First-principles data

Q: What does TASK give for LiMgSeH (R-3m)?
A: The hole mass (harmonic mean over directions) is 0.859 m_e.

Q: What does r2SCAN+D3(BJ) give for Cl1 Ge1 H3 (Cmc2$_{1}$) (remark: doubtful)?
A: The hole mass (harmonic mean over directions) is 1.425 m_e.